zirconium nickel aluminum antimonide (Zr2Ni2AlSb) in #160; r2SCAN meta-GGA; volumetric mass density 6.82 g/cm³; formation energy with respect to competing phases -61 meV atom⁻¹; crystal binding energy relative to isolated atoms 5.23 eV atom⁻¹
Na3VO4 in I-42m; r2SCAN+D3; volumetric mass density 2.64 g/cm³; formation energy with respect to competing phases 22 meV atom⁻¹ [expt.: Na3VO4 (cubic): density = 2.722 g/cm³]
La2CrO6 in I-42m; GGA-PBE; net magnetization 0.00 μB per atom
C6H6O4N2S in Cc; r2SCAN+D4; enthalpy of formation -0.24 eV atom⁻¹